Computed values

At the GGA-PBEsol level, AgCrSeTe in R3m shows a maximum local spin moment of 3.138 μ_B. According to GGA-PBE, a neutral niobium vacancy (V_Nb) (next to 2 C and 4 N) in C1 N1 Nb2 in Pmm2 (supercell of 32 atoms) has a mean radial displacement of the defect's first coordination shell (positive outward) of 0.156 Å and a maximum host-atom displacement of 0.169 Å. At the PBE+D3(BJ) level, Al2 N1 P1 in P3m1 (remark: doubtful: it includes the strain energy of another functional's geometry) shows a formation energy per atom of -0.77 eV per atom. At the r2SCAN meta-GGA level, a (110) slab of Ru2 Ta1 Ti1 in P4/mmm (6.5 Å thin film) (remark: doubtful: it includes the strain energy of another functional's geometry) shows a surface formation energy of 2.43 J/m^2.